We ran r2SCAN+D3(BJ) on a sheet of InGaSe2 in Pmma (1 layer) and found that its ΔEf is -0.60 eV per atom.

When a Sb atom occupying a Ta lattice site (site 2 of 2) in TiTa2WN4 (titanium tantalum tungsten nitride) in P3m1, #156 (doped with 12.5% antimony) is calculated with PBEsol, the D(E) averaged from about 0.4 eV below to about 0.4 eV above EF is 0.225 states/eV per atom.

We ran MS-B86bl on a neutral vacancy on the Pt sublattice (site 4 of 4) in intermetallic TiPt9Cu2 in P4/mmm, #123 (48-atom supercell) and found that its D(E) averaged from about 0.4 eV below to about 0.4 eV above EF is 0.855 states/eV per atom.

When a Ca atom occupying an Y lattice site in intermetallic YZnGa2 in P4/mmm, #123 (site fraction 1/8) is calculated with SevenNet-0 (machine-learned potential), the energy of substitution is 0.82 eV.

We ran r²SCAN on intermetallic Co7Pd3 in P-6m2, #187 and found that its total spin magnetic moment of the cell is 41.94 Bohr magnetons and its largest on-site spin moment is 2.098 Bohr magnetons.

When the (110) surface of TaWN2 (tantalum tungsten nitride) in Cmc21, #36 (12.2 Å slab) is calculated with LDA, the D(E) averaged from about 0.2 eV below to about 0.2 eV above EF is 0.430 states/eV per atom.

When a neutral vacancy on the S sublattice (site 3 of 7) in Hf3S7SeZr in P3m1, #156 (36-atom supercell) is calculated with rVV10 (remark: doubtful: the moment doesn't fit the electron count, so bands are partly filled on this k-mesh), the total spin magnetic moment of the cell is 1.557 Bohr magnetons and the largest on-site spin moment is 0.245 Bohr magnetons.

When a sheet of HfZrS3Se in C2/m (3 layers) is calculated with HSE06+D3, the theoretical band gap is 1.49 eV.

When a vanadium atom occupying a Ti lattice site in Zn2TiO4 (zinc titanium oxide) in P4322, #95 (site fraction 1/4) is calculated with r²SCAN, the total spin magnetic moment of the cell is 1 Bohr magnetons and the largest on-site spin moment is 0.851 Bohr magnetons.

We ran r²SCAN on Cd2Pb6SSe6Te in I4mm, #107 and found that its ΔEf is -0.60 eV per atom.

We ran r²SCAN on a Ca atom occupying a Mg lattice site in intermetallic MgNiAu6 in P4/mmm, #123 (site fraction 1/4) and found that its lattice parameter a is 5.820 angstrom, its unit-cell parameter c is 3.965 angstrom, its average of the 12 shortest interatomic distances from the doping site is 2.959 angstrom and its change in average atomic volume is 1.687 %.

We ran r²SCAN on Ta3TiC4 (tantalum titanium carbide) in I4/mmm, #139 and found that its D(E) averaged from about 0.2 eV below to about 0.2 eV above EF is 0.298 states/eV per atom.

When a C atom occupying a N lattice site (next to 4 Hf and 2 Zr) in Hf2Zr2NbN5 (hafnium zirconium niobium nitride) in I4mm, #107 (site fraction 1/25) is calculated with PBEsol (remark: doubtful: two programs disagree under PBEsol), the energy of substitution is 1.60 eV.

When the (001) surface of RhTaO4 (rhodium tantalum oxide) in P2/c, #13 (7.7 Å slab) is calculated with HSE12s, the electron affinity is 5.09 eV.

When intermetallic TaPt in Cmcm, #63 is calculated with N12 (remark: doubtful: it includes the strain energy of another functional's geometry), the ΔEf is -0.51 eV per atom.

We ran HSE06 on an ultrathin sheet of MoSeTe in Imm2, #44 (2L) and found that its theoretical band gap is 1.50 eV.

When Al6GeRh6Si2 in R-3, #148 is calculated with PET-MAD-S 1.6 (machine-learned potential), the average volume per atom is 14.9 Å^3/atom.

We ran PET-MAD-S 1.6 (machine-learned potential) on Cs3FrH4O4 in P1, #1 and found that its Voigt–Reuss–Hill shear modulus is 12.28 GPa, its Young's modulus E in the Hill approximation is 30.92 GPa, its ω_max(Γ) of the simulation cell is 3588 cm⁻¹, its ΔH_mix relative to FrHO (Cmc21) and CsHO (Cmc21) is 6.995 meV atom⁻¹, its Poisson's ratio (Voigt–Reuss–Hill average) is 0.260 and its longitudinal sound velocity vl (polycrystalline) is 2.732 km s⁻¹.

We ran HSE06 on a Ta atom occupying a Mo lattice site in Rb3NaMo2O8 (rubidium sodium molybdenum oxide) in P-3m1, #164 (site fraction 1/6) (remark: doubtful: it includes the strain energy of another functional's geometry) and found that its energy of substitution is 0.88 eV.

When the (010) surface of La2AlSi (lanthanum aluminum silicide) in Amm2, #38 (4.5 Å slab) is calculated with r²SCAN, the E_vac − EF is 2.90 eV.

When a Pd atom occupying a Bi lattice site in Y2BiO2 (yttrium bismuth oxide) in I4/mmm, #139 (site fraction 1/5) is calculated with PBEsol, the energy of substitution is 1.13 eV.

We ran r2SCAN+D3(BJ) on a Ga atom occupying a Zn lattice site (site 1 of 5) in MgSSe5Zn5 in Cm, #8 (site fraction 1/15) and found that its theoretical widest band gap in the vicinity of the Fermi level is 1.828 eV and its theoretical E_LUMO − E_HOMO is 0.000 eV.

When Ag2CuPS4 in I-4, #82 is calculated with HLE16, the electron effective mass m* is 0.42 m₀.

We ran r2SCAN+D3(BJ) on a neutral vacancy on the Ta sublattice in delta-NOTa (30-atom supercell) and found that its total spin magnetic moment of the cell is 3 Bohr magnetons and its largest on-site spin moment is 1.481 Bohr magnetons.